DFT results

HfSn2Se6 [P-3m1], neutral Se vacancy (site 3 of 3), 36-atom cell, from the pure elements | LDA (remark: doubtful: it includes the strain energy of another functional's geometry) | formation energy: 1.3 eV
Ti3MoAlCo [No. 38] | r²SCAN | formation energy: -0.3 eV per atom
Zr4Ir3PtGa2Al2 [No. 44] | r²SCAN | volume: 17 Å³ per atom
Sc12TiCu13O26 [No. 148] | r²SCAN0 | theoretical gap between filled and empty levels: 3.574 eV | largest spin moment on one atom: 0.792 μB
MoSi5C6 [P3m1], neutral Si vacancy (site 4 of 5), 48-atom cell, from the pure elements | BLYP (remark: doubtful: it includes the strain energy of another functional's geometry) | formation energy: 5.7 eV
Mg2AgGaS4 [Fmm2] | PBEsol | onset of strong absorption (10 per μm): 3.128 eV | reflectance at 589 nm: 20.95 % | refractive index at 589 nm: 2.688 | extinction coefficient at 589 nm: 0.012 | refractive index at 193 nm: 2.647 | extinction coefficient at 193 nm: 1.632
Nb2RhCo2 [No. 127] | SevenNet-0 (machine-learned potential) | formation energy: -0.2 eV per atom
Sc4BBr3Cl2 [No. 12], (010) slab, 7.2 Å thick layer | r²SCAN+SOC (remark: doubtful: it includes the strain energy of another functional's geometry) | surface energy: 0.9 J/m²
Hf6AlN [R-3], (11-20) surface, 8.3 Å film | r²SCAN | mean distance to the nearest neighbour: 2.277 Å | distance between the film's outermost nuclei: 7.294 Å | shortest distance between two atoms: 2.066 Å
CaCoNiSi2 [No. 119] | r²SCAN | density of states within about 0.4 eV of the Fermi level: 0.612 states/eV per atom
Ba2AgSbO6 [No. 87], (100) slab, 11.2 Å thick layer | r²SCAN | ionization energy: 5.8 eV
CaMg5As4 [No. 164], (11-20) slab, 8.6 Å thick layer | PBEsol | surface energy: 0.8 J/m²
Mg2Zn6S7Se [No. 6], sulfur-site phosphorus (site 1 of 7), 1 in every 14 substituted | PBEsol (remark: doubtful) | net spin moment of the cell: 0.333 μB | largest spin moment on one atom: 0.119 μB
Pb6S2Se3Te [No. 6], lead-site silver (site 5 of 6), 1 in every 12 substituted | MS2 (remark: doubtful: it includes the strain energy of another functional's geometry) | substitution energy: 1.7 eV
InGaB2P4 [Amm2] | r²SCAN | theoretical widest gap near the Fermi level: 0.349 eV | theoretical gap between filled and empty levels: 0.349 eV
Mg2GeSiO6 [No. 14] | r²SCAN | hole mass (harmonic mean over directions): 1.571 m_e